Compound & Symmetry & System & Method & Remark & IP (minimum of 2 distinct values) [eV] & Depth of the highest occupied level below the vacuum level, larger of 2 distinct values [eV] \\
\hline
cubic BeSe & F-43m, No. 216 & (111) facet, step-cut slab, t = 20.9 Å, 2D cell parameters 7.31 Å, 7.31 Å and 60° & r²SCAN & may depend on the slab's thickness; may be a surface state & 5.34 & 6.21 \\